Calculations on MnCoNi6 (space group R-3m) with PET-OMat-S (machine-learned potential) yield a mean atomic volume of 11.2 Å³ per atom.